DFT results

- Ba4 C1 O9 Tl2 (space group Cm): r²SCAN energy offset between the first and second valence bands 0.15 eV